Calculated properties

amorphous SiO2 with 4.1 OH per nm², band of the O-H stretch of hydrogen-bonded OH bonded to Mo and Si (one mode per cell) at the reacting site before the step O-H* + O-MoCl4* → (O)2MoCl3* + HCl (earlier: MoCl5 binds at O-H and loses Cl as HCl), 1.5 nm² cell by rev-vdW-DF2 (remark: one small patch, and a learned potential made the glass) → bond length averaged over the stretching bonds 1.004 Å
hydroxylated α-Al2O3(0001) slab bearing 15.3 bridging OH per square nanometer of surface, band of the O-H stretch of OH bonded to two Al (the lower in wavenumber of 2 such; 2 modes per cell) at the reacting site before the step O-H* + Hf(OMe)4 → O-Hf(OMe)3* + MeOH, 1.4 nm² cell by rev-vdW-DF2 → bond length averaged over the stretching bonds 0.972 Å
β-Si3N4(0001) (NH2: 6.0 nm⁻², NH: 6.0 nm⁻²), band of the symmetric N-H stretch of weakly hydrogen-bonded NH2 bonded to Si (4 modes per cell) at the reacting site before the step N-H* + Hf(MeCp)2Me(OMe) → N-Hf(MeCp)2(OMe)* + CH4, 1.5 nm² cell by rev-vdW-DF2 → bond length averaged over the stretching bonds 1.021 Å
ZB ZnS(110) at a coverage of 1 H2S per top-layer Zn (2/3 as H2S*, 1/3 as SH* + H*), band of the S-H stretch of SH2 bonded to Zn (the 5th highest in wavenumber of 6 such; one mode per cell), 1.2 nm² cell by r²SCAN+rVV10 → bond length averaged over the stretching bonds 1.374 Å, longitudinal interatomic force constant (Cartesian IFC) of the bond 18.8 eV/Å²
Si(100)-(2×1), with one H on each dimer atom, band of the Si-H stretch of SiH bonded to three Si (2 modes per cell) at the reacting site before the step Si-H* + SiMe3Cl → Si-SiMe3* + HCl, 1.2 nm² cell by rev-vdW-DF2 → bond length averaged over the stretching bonds 1.505 Å
hydroxylated m-HfO2(001) surface at a bridging OH coverage of 7.6 nm⁻², band of the antisymmetric Hf-O stretch of O bonded to three Hf (mixed with the bend of OH bonded to three Hf; skeletal bend at Hf bonded to three Cl and three O; the 2nd highest in wavenumber of 3 such; one mode per cell) at the reacting site after the step O-H* + HfCl4 → O-HfCl3* + HCl, 1.1 nm² cell by PBEsol (remark: the product may have lower forms) → bond length averaged over the stretching bonds 2.048 Å
H-terminated Si0.5Ge0.5(100)-(2×1) (one H per dimer atom), band of the symmetric Hf-N stretch of N bonded to two C and Hf (mixed with the rock of CH3 bonded to N; one mode per cell) at the reacting site after the step Si-H* + Hf(NMe2)4 → Si-Hf(NMe2)3* + HNMe2, 1.2 nm² cell by rev-vdW-DF2 (remark: one random arrangement of the alloy; the product may have lower forms) → bond length averaged over the stretching bonds 2.020 Å
AlN(0001), with OH on three in four of the top Al atoms and H2O on the rest, band of the O-H stretch of weakly hydrogen-bonded OH bonded to Al (the higher in wavenumber of 2 such; one mode per cell), 1.0 nm² cell by rev-vdW-DF2 (remark: the slab has an unscreened polarization field) → bond length averaged over the stretching bonds 0.972 Å
fluorinated hexagonal La2O3(0001), with 15.0 F per nm², band of the La-F stretch of F bonded to three La (one mode per cell), 1.2 nm² cell by rev-vdW-DF2 (remark: one of several forms of this termination) → bond length averaged over the stretching bonds 2.426 Å
clean (0001) surface of ruthenium, band of the C-H stretch of CH3 bonded to Ru and Si (the 3rd highest in wavenumber of 3 such; one mode per cell) at the reacting site before the step Cl* + SiMe3* → SiMe3Cl (earlier: SiMe3Cl dissociates at its bond to Cl), 1.0 nm² cell by rev-vdW-DF2 → bond length averaged over the stretching bonds 1.138 Å
(110)-oriented germanium with hydrogen surface termination outside the reaction site, band of the S-H stretch of SH bonded to Ge (one mode per cell) at the reacting site after the step H2S(g) → SH* + H* (at two bonded surface atoms (bare Ge and bare Ge)), 1.4 nm² cell by PBEsol (remark: the product may have lower forms) → bond length averaged over the stretching bonds 1.364 Å
amorphous InGaZnO4 with 6.9 OH per nm², band of the Ga-O stretch of OH bonded to Ga (mixed with the bend of OH bonded to two Zn; the lower in wavenumber of 2 such; one mode per cell), 1.2 nm² cell by PBEsol (remark: one small patch, and a learned potential made the glass) → bond length averaged over the stretching bonds 1.829 Å